[r2SCAN+rVV10] Cl-saturated Ge(111) (one Cl bonded to each top Ge atom) after 1.6 Cl per nm² has been adsorbed, 1.25 nm² cell (remark: a rebuilt layer, which a real surface needn't reach; this method missed its lab check on level shifts): vacuum level shift relative to the unmodified surface, referenced to the electrostatic potential deep in the slab = 0.16 eV